Simulation summary

Calculations on TiVMo6 [P4/mmm, #123] with WC yield a density of states N(E) averaged over approximately E_F ± 0.2 eV of 0.607 states/eV per atom.
With hybrid DFT (HSE06), we obtain for ZnGa2ZrN4 [I-4] a volume per atom of 12.5 Å3/atom.
With rev-vdW-DF2, we obtain for cubic KTO ([001]–[110] shear strain: +2.4%) a softest optical mode frequency at q = 0 (negative if unstable) of 70.86 cm^-1.
Calculations on TlCu3S2 [P-3m1] (on the lattice of KCu3S2) with DFT (LDA) (remark: doubtful: it relaxed to a cell whose proportions differ from the given one's by over 8%) yield a theoretical smallest direct gap of 0.598 eV.
With hybrid DFT (HSE06), we obtain for Nb2PtAl3 [Cmmm, #65] (+1% (001) biaxial strain) a theoretical E_gap of 0.00 eV.
Calculations on Pb3HgSnTe5 [R3m, #160] with PET-OMAD-S (machine-learned potential) yield a volume per atom of 31.6 Å3/atom.
Calculations on NaFeO6Br [P312, #149] (lattice fixed to that of NaFeO6I) with DFT (r2SCAN) yield a max. atomic spin moment m_s of 1.843 μB.
With SevenNet-l3i5+D3(BJ) (machine-learned potential), we obtain for AgBiOSe [P4/nmm, #129] (+1.5% (110) biaxial strain) a softest optical mode frequency at q = 0 (negative if unstable) of 25.75 cm^-1.
Calculations on MgLa2ZrO6 [R-3, #148] with SOGGA yield an effective mass of electrons of 1.87 m_e.
Calculations on WAlS4 [Cmmm] with DFT (r2SCAN) yield a heat of formation of -0.69 eV atom⁻¹.
Calculations on HfV2SiC4 [P3m1, #156] with SevenNet-l3i5 (machine-learned potential) (remark: doubtful: it relaxed to a cell whose proportions differ from the given one's by over 8%) yield a volume per atom of 12.4 Å3/atom.
With AM05, we obtain for RbKH2 [R3m, #160] (remark: doubtful) a m_h* (harmonic average over directions) of 1.064 m_e.
Calculations on MgScHf [P4/nmm, #129] with HISS yield a density of states N(E) averaged over approximately E_F ± 0.2 eV of 0.621 states/eV per atom.
With PET-OMat-S+D3(BJ) (machine-learned potential), we obtain for Mg2ZnI6 [C2/m, #12] (lattice fixed to that of Mg2CdI6) (remark: without LO-TO splitting) a highest phonon wavenumber at q = 0 (without LO–TO splitting) of 244 cm^-1.
Calculations on Zr4PdPtSi4 [C2/m, #12] with BEEF-vdW yield a volume per atom of 17.1 Å3/atom.
With SevenNet-l3i5 (machine-learned potential), we obtain for Cd3Zn3S2Se4 [Cm, #8] (remark: without LO-TO splitting) a highest phonon wavenumber at q = 0 (without LO–TO splitting) of 275 cm^-1.